crystal, space group, theory, offset of the lowest direct gap above the band gap calculated with DD-RSH-CAM [eV]
CO2, "R-3c, #167", DD-RSH-CAM, 0.11
Mg2CdSeS2, Cmc21, DD-RSH-CAM with spin-orbit coupling, 0.00
Li4Sr4Ga3AlN8, "P1, #1", DD-RSH-CAM with spin-orbit coupling, 0.00
Na2HgGeO4, "C2/c, #15", DD-RSH-CAM with spin-orbit coupling, 0.08
Sc4Se3SCl4, "P2/c, #13", DD-RSH-CAM with spin-orbit coupling, 0.07
ZnGeTe2, P3m1, DD-RSH-CAM with spin-orbit coupling, 0.07
SrAgTeF, "P4/nmm, #129", DD-RSH-CAM with spin-orbit coupling, 0.00
CaSbBO5, "C2/c, #15", DD-RSH-CAM with spin-orbit coupling, 0.00